Computed values

[DFT-PBE] CdHgSe2 (P3m1): volume = 30.4 Å³ per atom